formula; symmetry; theory; remark; result
HfCo₄Al₈; I4/mmm; r²SCAN; metallic, and in good metals electrons carry most of the heat; "ratio of bulk to shear moduli (K/G) 1.54; longitudinal sound velocity 7.01 km s⁻¹; vt 4.14 km s⁻¹; mean sound velocity vm 4.59 km s⁻¹; θ_Debye 574 K; κL,min 1.5 W/(m·K)"
Rb₂TcOCl₅; I4mm; r2SCAN+rVV10; -; "rubidium 4p occupation number per atom 6.0; band center ε_4p − E_VBM of occupied Rb states -9.79 eV; technetium 4d occupation number per atom 4.9; band center ε_4d − E_VBM of occupied Tc states -4.01 eV; oxygen 2p occupation number per atom 4.4; band center ε_2p − E_VBM of occupied O states -5.45 eV"
SrCaZn2Ge2; P-3m1; r²SCAN; -; ρλ product along the least favorable axis 185 ×10⁻¹⁶ Ω m²
La₄GeBiS₂; P2/m; r2SCAN+rVV10; -; "nearest-neighbour La–S distance 3.00 angstrom; nearest-neighbour La–Ge distance 3.07 angstrom; nearest-neighbour La–Bi distance 3.18 angstrom"
C₂H₄N₁₂; P2₁/c; r2SCAN+rVV10; -; "11 component of the elastic stiffness tensor in Voigt notation 25.8 GPa; 12 component of the elastic stiffness tensor in Voigt notation 15.6 GPa; 13 component of the elastic stiffness tensor in Voigt notation 13.5 GPa; 22 component of the elastic stiffness tensor in Voigt notation 23.4 GPa; 23 component of the elastic stiffness tensor in Voigt notation 6.3 GPa; 33 component of the elastic stiffness tensor in Voigt notation 24.2 GPa"
La₆CBi₂N; Fm3̄m; r2SCAN+rVV10; -; "electric field gradient Vzz at La -35.6 ×10²¹ V/m²; ηQ(La) 0.00; absolute value of the nuclear quadrupole coupling constant of lanthanum 178 MHz; max. NQR freq. (La) 38.0 MHz; electric field gradient Vzz at C 0.00 ×10²¹ V/m²; electric field gradient Vzz at Bi 0.00 ×10²¹ V/m²"
BiScS₂; P2/c; r2SCAN+rVV10; -; 46 component of the elastic stiffness tensor in Voigt notation -4.9 GPa
RbNa₂(O₂)₂; P1; r²SCAN; -; formation energy from the elements -1.03 eV/atom
ScNiZn₂; F4̄3m; r²SCAN; -; "CIELAB lightness L* 77; a* (CIELAB colour) 8; CIE 1976 b* coordinate 15; CIELAB chroma C* 17"
Ba₆PSe₂Br₃; C2/m; r2SCAN+rVV10; -; "bromine 4p occupation number per atom 5.8; occupied Br 4p band center relative to the Fermi level -6.20 eV"
Sn4SbTe7; P-3m1; r2SCAN+rVV10; -; "imaginary part of the dielectric constant due to interband transitions at 3 eV 21; imaginary part of the dielectric constant due to interband transitions at 5 eV 4.5"
Na6MnBr8; Fm-3m; r2SCAN+U+rVV10; -; mean atomic volume 26.8 Å³/atom